{"compound": "zinc chloride", "space_group": "P42/nmc", "method": "r2SCAN+rVV10", "average Bader volume of Zn [Å³]": 12.4, "average Bader volume of Cl [Å³]": 29.2}
{"compound": "Ca2PdSi3", "space_group": "P6/mmm", "method": "r²SCAN", "average Bader volume of Ca [Å³]": 13.7, "average Bader volume of Pd [Å³]": 26.2, "average Bader volume of Si [Å³]": 23.3}
{"compound": "La6NiGe2", "space_group": "P-62m", "method": "r²SCAN", "average Bader volume of La [Å³]": 26.9, "average Bader volume of Ni [Å³]": 26.2, "average Bader volume of Ge [Å³]": 33.4}
{"compound": "Sr5Ti5O13", "space_group": "P-1", "method": "r2SCAN+U", "average Bader volume of Sr [Å³]": 16.2, "average Bader volume of Ti [Å³]": 9.8, "average Bader volume of O [Å³]": 13.3}